| crystal | space group | system | method | remark | result |
|---|---|---|---|---|---|
| Mo(110), with half a layer of O in threefold hollows (2×1) | - | C atom (in CH3O3S; bonded to 3 H and S) of reacted MeSO3H (split into CH3O3S (on Mo) and H (on O)), coverage 0.89 per nm² | r2SCAN on r2SCAN+rVV10 geometries | other products may be lower | ground-state q_Bader(C) -0.15 e |
| gaseous GaH3 | - | name: gallium trihydride | ωB97M-V without VV10//ωB97X-D3(BJ) | not checked against measurements | isotropic static electronic polarizability 4.83 Å^3 |
| polar orthorhombic (Pca21) ZrO2 with Be on 3.12% of the cation sites and compensating vacancies on 1.56% of the O sites | - | stress-free, one quasi-random Zr31BeO63 cell, uniform polarization reversal through the tetragonal structure | r2SCAN+rVV10 | this method missed its lab check; real films switch at far lower fields | Ec (intrinsic, max. path slope, forward) 7.3 MV/cm; Ec,int from the path's maximum slope, backward direction 15.5 MV/cm |
| OH-terminated α-cristobalite SiO2(101), 4.9 single SiOH/nm² | - | reaction O-MoCl4* + NH3 → O-MoCl3(NH2)* + HCl (co-reactant's ligand exchange; following O-H* + MoCl5 → O-MoCl4* + HCl; the grafted Mo is bonded to one O of the surface), slab model with a 1.63 nm² lateral cell | HSE06-D3(BJ)//r2SCAN+rVV10 with a CCSD(T) cluster correction | r2SCAN+rVV10 missed its lab check on barriers | activation barrier relative to the adsorbed state 1.37 eV; ETS − E(separated reactants) -0.10 eV; ΔE‡_rev (adsorbed products) 0.20 eV; max(Ej − Ei) over all states i and later states j of the reaction path, including the desorbed state 1.69 eV |
| CuAl2 | I4/mcm | free-standing 2.26 nm thick (110) film, 21 atomic layers, both faces Al-terminated and cut 1.35 Å above the next Al layer, 300 K, current along [1-1-1] | r2SCAN | not checked against measurements | G_ball/W 22.5 G₀/nm; specific ballistic conductance Gb/A 0.770 ×10¹⁵ S/m²; ratio of ballistic conductance per cross-sectional area to that of the bulk 0.806; electrical conductivity normalized to the bulk value for the same constant relaxation time 0.630 |
| splitting of chemisorbed Ta(CH3)3Cl2 into adsorbed Ta(CH3)3Cl and a chlorine adatom on Al-terminated Al3Ta(110) | - | - | rev-vdW-DF2 | this method missed its lab check | energy of the activated complex relative to the reactant in the gas phase -0.31 eV |
| reaction Ru(acac)2(CO)* → Ru(acac)(CO)* + acac* on Ru(10-15) | - | acac: acetylacetonate | harmonic transition-state theory on rev-vdW-DF2 | this method missed its lab check on barriers; the barrier may be far too high, as the path may not begin at the reactant's lowest pose; no saddle, and the path may rise further | log10 of the forward rate constant in s⁻¹ at 200 °C 8.3; log10 of the forward rate constant in s⁻¹ at 300 °C 8.8; log10 of the forward rate constant in s⁻¹ at 400 °C 9.2; log10 of the site-normalized backward rate constant in s⁻¹ at unit coverages, 300 °C 1.3 |
| a Ge dangling bond (backed by three Ge) with added Cl near the interface of Al2O3 on Ge(001) | - | 0.5 Å into the Ge from interface 2, the lower (001) face of Ge against Al2O3 | HISS | one site in one model; shallow levels aren't counted; a lower structure may be missing | defect charge stable across the Ge bandgap 0.00 e |